DFT results

When CdIn in P-6m2 is calculated with PW91, the volume is 25.3 Å³ per atom. When MoSSe in P-6m2, #187 ((0001)-plane biaxial strain: -2.4%) is calculated with PBE+D3(BJ), the energy relative to the unstrained cell is 18.01 meV/atom and the mean in-plane stress, positive in tension is -6.609 GPa. We ran PBE on SiCO4 in P2_1, #4 ((010)-plane biaxial strain: +2.4%) and found that its calculated smallest direct gap is 6.263 eV. When zirconium ditelluride (ZrTe2) in P6_3/mmc, #194 is calculated with PBE+D3(BJ), the density is 6.504 g/cm³, the mean distance to the nearest neighbour is 2.906 Å, the lattice constant a is 3.862 Å, the lattice constant c is 13.69 Å and the shortest distance from Zr to another atom is 2.906 Å. In the lab, ZrTe2 (P-3m1) shows a density of 6.38 g/cm³. We ran vdW-DF-cx on beta-diniobium nitride in P-31m, #162 ((0001)-plane biaxial strain: +2.4%) and found that its density of states within about 0.2 eV of the Fermi level is 0.418 states/eV per atom. When a two-dimensional (2D) nanosheet of WMoS4 (keeping the WMoSe4 lattice) is calculated with PBE0@PBE, the calculated band gap is 2.01 eV. We ran MACE-MPA-0 (machine-learned potential) on Ti4Co7Si6 in Im-3m, #229 and found that its lowest optical phonon at the zone centre (negative if imaginary) is 112.0 cm⁻¹. When SrSi2 in P4132 is calculated with PBEsol, the lowest optical phonon at the zone centre (negative if imaginary) is 61.79 cm⁻¹.